{"formula": "Cd₆SSe₅", "sg": "P3m1, #156", "xc": "GGA-PBEsol", "lattice constant a [Å]": 4.277, "lattice constant c [Å]": 20.95}
{"formula": "ZrO2", "sg": "P42/nmc", "observed": "a = 5.11 Å (tetragonal, face-centred fluorite-type cell), density = 6.1 g/cm³ (tetragonal, high-temperature form)", "xc": "GGA-PBE", "lattice constant a [Å]": 3.621, "lattice constant c [Å]": 5.283, "density [g/cm³]": 5.906, "mean distance to the nearest neighbour [Å]": 2.078, "shortest distance between two atoms [Å]": 2.078}